{"formula": "hcp Cd", "sg": "P63/mmc", "expt.": "resistivity = 6.67 μΩ cm (hcp, 298 K)", "xc": "r2SCAN meta-GGA", "room-temperature resistivity [μΩ·cm]": 13.5}
{"formula": "zinc-blende AlP", "expt.": "band gap = 2.45 eV (300 K, indirect)", "xc": "GW (G0W0@PBE)", "calculated energy band gap [eV]": 2.24}
{"formula": "NaCl-type SrS", "case": "uniaxially strained by -0.5% along [001]", "xc": "DFT (PBE)", "remark": "doubtful", "me* [m_e]": 0.40}
{"formula": "rhombohedral MgTiSe₃", "sg": "R-3", "xc": "DFT (PBE)", "elastic-constant Debye temperature TD [K]": 283.4}